DFT results

Formula  Space group  Case  Functional  Remark  Result
Bi2Sb4SeTe8  -  neutral selenium-on-antimony antisite defect (site 3 of 4) in a sheet, 30-atom supercell  HSE06  doubtful: a missing or small moment may come from starting with too little spin, or none  calculated max. energy gap near EF 0.866 eV; cell spin magnetic moment 0.000 μ_B; largest on-site spin moment 0.000 μ_B
GaAl4N5  #82  (100) face, 3.5 Å thick  TASK  -  calculated smallest valence-to-conduction band gap at the same k-point 1.966 eV
Tl2ZnF4  #139  (001) face, 20.7 Å thick  HISS  -  CBM depth below vacuum 1.75 eV
LaAgGa2Al  #119  neutral silver self-interstitial, 25-atom supercell  r2SCAN  -  maximum atomic displacement in the host lattice 0.746 Å
Cr2Pt6B  #225  (111) face, 9.2 Å thick  PBEsol  -  work function φ 5.55 eV
Ag2ClBr  Fmm2  (100) surface, 11.2 Å film  N12-SX  -  calculated energy band gap 2.81 eV
Cu3Ge  I4/mmm  (100) surface, 14.7 Å film  PBEsol  -  surface formation energy 1.45 J m-2
MgCd2Te3  Cc  -  HSE06  -  E_form -0.75 eV per atom